Calculated properties

| crystal | symmetry | case | functional | remark | magnetic moment [μB/atom] | experiment |
|---|---|---|---|---|---|---|
| LiCaNiF$_6$ | P$\bar{3}$1c, No. 163 | - | r2SCAN | - | 0.33 | - |
| BiFe$_2$SbO$_6$ | Cm, No. 8 | - | HSE06 | - | 1.00 | - |
| rutile vanadium(IV) oxide | - | ε_[001] = -1.2%, uniaxial | PBEsol | - | 0.32 | - |
| Ru$_5$Co | P$\bar{6}$m2, No. 187 | lattice fixed to that of Ru$_5$Ir | PBEsol | doubtful | 0.20 | - |
| WMoCo6 | P-6m2 | -0.5% biaxial strain in the (0001) plane | RPBE | - | 0.19 | - |
| Sr$_5$ScMn$_2$O$_{10}$ | I4/mmm, No. 139 | - | PBE+U | - | 0.39 | - |
| VSnS$_4$ | Imma, No. 74 | - | HSE06 | - | 0.17 | - |
| Nb$_5$Ni$_4$Cu$_4$ | I4/m, No. 87 | - | PBE | - | 0.00 | - |
| CoCu$_2$ | I4/mmm, No. 139 | +1% (110) biaxial strain | PBEsol | - | 0.53 | - |
| CsCr$_2$O$_6$ | Fd$\bar{3}$m, No. 227 | - | PBE | - | 0.11 | - |
| VPtSSe$_3$ | P3m1, No. 156 | under +3% shear between [1$\bar{1}$00] and [0001] | PBEsol | - | 0.21 | - |
| VNbC$_2$ | P$\bar{6}$m2, No. 187 | under 5 GPa pressure | PBE | - | 0.16 | - |
| MnTe (manganese(II) telluride) | P6$_3$/mmc, No. 194 | +2.4% (0001) biaxial strain | WC | - | 1.11 | - |
| FeCu$_3$Co$_4$Mn$_4$Ni$_4$ | I4mm, No. 107 | - | BLYP | - | 1.37 | - |
| Mn3Sn | I4/mmm | - | PBEsol | - | 0.24 | - |
| Ca3TiCAs2 | P-6m2 | at 2 GPa | r2SCAN | not the ground state | 0.18 | - |
| V$_6$GaSi | Pm$\bar{3}$, No. 200 | +3% (001) biaxial strain | AM05 | - | 0.00 | - |
| Fe$_2$PtPd$_3$Ni$_2$ | Amm2, No. 38 | lattice fixed to that of Fe$_2$CoPd$_3$Ni$_2$ | PBE | - | 1.11 | - |
| InFeO$_3$ | R$\bar{3}$c, No. 167 | - | LDA | - | 0.41 | - |
| Ni$_7$Au | Fm$\bar{3}$m, No. 225 | under +1.5% shear between [110] and [001] | PBEsol | - | 0.50 | - |
| Fe$_2$CoNi | R$\bar{3}$m, No. 166 | - | PW91 | - | 1.75 | - |
| Mn$_3$PtN | P$\bar{4}$m2, No. 115 | -1.2% (001) biaxial strain | PBEsol | - | 0.00 | - |
| β-manganese monoboride | - | - | PBE | - | 0.92 | saturation moment per atom 0.96 μB (extrapolated to 0 K) |
| WTi3O8 | C222 | - | LDA | - | 0.10 | - |